Calculated properties

| Compound | Symmetry | Theory | Mean electron effective mass [m_e] |
|---|---|---|---|
| BaSr3Bi2O | Immm | PBEsol | 0.19 |